DFT results

## monoclinic Mo2 O7 Te1 V1 W1 (space group Cm)
PBE+D3(BJ) results
density: 7.010 g/cc
mean nearest-neighbor separation: 2.058 Å
unit cell dimension a: 22.97 Å
unit-cell edge length b: 2.853 Å
c-axis lattice parameter: 4.921 Å
lattice parameter β (conventional cell): 101.8 deg

## omeiite (OsAs2) (space group Pnnm)
PBEsol results
hole effective mass (harmonic mean over directions): 1.113 m_e

## CsKHCl (space group P4mm), +1.2% uniaxial strain along [001]
PBEsol results
static dielectric constant κ: 6.3

## tetragonal Nb1 O6 Pb2 Zr1 (space group P4/mmm)
r²SCAN results
electronic density of states near the Fermi level (within about 0.2 eV): 0.367 states/eV per atom

## rhombohedral Cd1 K2 O6 Se2 (space group R-3m)
LDA results
static dielectric constant κ: 9.1

## zinc-blende SiGe (space group F-43m), +2% uniaxial strain along [111]
r²SCAN results
cell volume per atom: 21.6 Å³ per atom

## rhombohedral C2 Hf2 N3 Ti3 (space group R3m), ε_biax = +2.4% in the (0001) plane
PBE results
electronic density of states near the Fermi level (within about 0.2 eV): 0.299 states/eV per atom
E_strain: 20.34 meV per atom
⟨σ_∥⟩ (tension positive): 12.33 GPa

## monoclinic Cd4 Hg1 Mg3 Se8 (space group Pm), ε_biax = -1% in the (010) plane
LDA results
effective mass of electrons: 0.09 m_e

## cubic Ge3 V1 (space group Pm-3n), uniaxially strained by +1.5% along [111]
LDA results
electronic density of states near the Fermi level (within about 0.2 eV): 0.569 states/eV per atom
maximum local spin moment: 1.698 Bohr magnetons

## trigonal Cu2 In1 O4 Sc1 (space group P-3m1)
r²SCAN results
shear modulus (VRH average): 44.30 GPa
Hill Young's modulus E_H: 120.6 GPa
elastic stiffness constant C11: 206.1 GPa
elastic stiffness constant C12: 77.28 GPa
elastic stiffness constant C13: 108.3 GPa

## monoclinic C1 Si7 (space group Pm)
revTPSS results
electronic density of states near the Fermi level (within about 0.2 eV): 0.075 states/eV per atom

## NaAsF4 (space group R-3m)
rev-vdW-DF2 results
remark: doubtful
effective mass of electrons: 1.84 m_e

## Zr3N4 (space group Fd-3m)
HSE06@PBE results
calculated E_g (direct): 1.983 eV
experimental value: Zr3N4 (cubic Th3P4 type, I-43d): band gap = 1.6 eV (direct; spectroscopy combined with theory, soft X-ray spectroscopy)

## orthorhombic nickel monosilicide (space group Pnma), uniaxially strained by +0.5% along [010]
PBE results
electronic density of states near the Fermi level (within about 0.2 eV): 0.254 states/eV per atom
E_strain: 0.086 meV per atom
uniaxial stress (tension positive): 0.508 GPa

## SrYCoO4 (space group Cmmm), Amm2 order with 67% unlike pairs
vdW-DF-cx results
remark: doubtful: it includes the strain energy of another functional's geometry
ΔE relative to the I4mm configuration: 17.99 meV per atom

## tetragonal Mn1 Pt3 (space group P4/mmm)
vdW-DF2 results
remark: not the ground state
electronic density of states near the Fermi level (within about 0.4 eV): 0.881 states/eV per atom
maximum local spin moment: 3.915 Bohr magnetons
experimental value: Mn1 Pt3 (Cu3Au type, Pm-3m): ordered moment = 3.6 μB (for Mn, 77 K, atomically ordered)

## In3GaP4 (space group P-43m)
PBE results
formation energy per atom: -0.26 eV/atom

## InS (space group I4/mcm)
SCAN results
remark: doubtful: it includes the strain energy of another functional's geometry
formation energy per atom: -0.56 eV/atom
experimental value: InS (Pnnm): formation enthalpy = -32 kcal/mol, or -0.694 eV/atom (298 K)

## tetragonal Hf1 O6 Pb2 Zr1 (space group P4/mmm)
PBEsol results
calculated E_gap: 2.37 eV

## tetragonal C1 N1 Nb1 Ta1 (space group P4/mmm)
PBEsol results
electronic density of states near the Fermi level (within about 0.2 eV): 0.410 states/eV per atom
⟨v_F⟩: 8.215 10⁵ m/s

## TiWSi4 (space group F222)
PBE results
cell volume per atom: 13.8 Å³ per atom

## monoclinic Mg1 O4 Zn3 (space group Pm), ε_biax = +0.75% in the (010) plane
r²SCAN results
effective mass of electrons: 0.24 m_e

## TiN (space group Fm-3m), on the lattice of HfN
PBEsol results
electronic density of states near the Fermi level (within about 0.2 eV): 0.540 states/eV per atom
⟨v_F⟩: 5.833 10⁵ m/s

## tetragonal O6 Pb2 Ta1 Y1 (space group P4/mmm)
WC results
cell volume per atom: 14.5 Å³ per atom